With r2SCAN, we obtain for ZnScInSnO6 in R3 a hydrogenic donor binding energy of 21.5 meV, an effective Bohr radius of a hydrogenic donor of 21.5 Å and a static dielectric constant for point-charge screening of 15.5.

With r2SCAN+rVV10, we obtain for ordered Mg0.2Hg0.8Se0.1S0.9 in P-4, No. 81 a hydrogenic donor binding energy of 3.5 meV, an effective Bohr radius of a hydrogenic donor of 119.4 Å and a static dielectric constant for point-charge screening of 17.4.

Calculations on HgCd4S5 in R3m with r2SCAN+rVV10 yield a hydrogenic donor binding energy of 14.6 meV, an effective Bohr radius of a hydrogenic donor of 45.2 Å and a static dielectric constant for point-charge screening of 10.9.

Calculations on YBi7O12 in P1, No. 1 with r2SCAN yield a hydrogenic donor binding energy of 6.2 meV, an effective Bohr radius of a hydrogenic donor of 30.6 Å and a static dielectric constant for point-charge screening of 38.2.

Calculations on In3AsSe3 in Pm, No. 6 with r2SCAN+rVV10 yield a hydrogenic donor binding energy of 10.5 meV, an effective Bohr radius of a hydrogenic donor of 54.9 Å and a static dielectric constant for point-charge screening of 12.6.

Calculations on BaSrGeO4 in P212121, No. 19 with PBEsol yield a hydrogenic donor binding energy of 25.38 meV, an effective Bohr radius of a hydrogenic donor of 15.5 Å and a static dielectric constant for point-charge screening of 18.2.

Calculations on BaSrInO3Cl in P4/nmm, No. 129 with r2SCAN+rVV10 yield a hydrogenic donor binding energy of 30.51 meV, an effective Bohr radius of a hydrogenic donor of 14.5 Å and a static dielectric constant for point-charge screening of 16.3.

With r2SCAN, we obtain for Zn3(BO3)F3 in P63/m, No. 176 a hydrogenic donor binding energy of 135.91 meV, an effective Bohr radius of a hydrogenic donor of 6.8 Å and a static dielectric constant for point-charge screening of 8.2.

With r2SCAN, we obtain for HgSb2O6 in P-31m, No. 162 a hydrogenic donor binding energy of 23.2 meV, an effective Bohr radius of a hydrogenic donor of 25.1 Å and a static dielectric constant for point-charge screening of 12.4.

Calculations on ordered Mg2Ta0.75Nb0.25N3 in P1, No. 1 with r2SCAN yield a hydrogenic donor binding energy of 6.3 meV, an effective Bohr radius of a hydrogenic donor of 29.8 Å and a static dielectric constant for point-charge screening of 38.4.

With r2SCAN, we obtain for AuScO2 in R-3m a hydrogenic donor binding energy of 73.3 meV, an effective Bohr radius of a hydrogenic donor of 6.9 Å and a static dielectric constant for point-charge screening of 13.4.

Calculations on hexagonal yttrium oxysulfide with r2SCAN+rVV10 yield a hydrogenic donor binding energy of 74.86 meV, an effective Bohr radius of a hydrogenic donor of 7.5 Å and a static dielectric constant for point-charge screening of 12.9.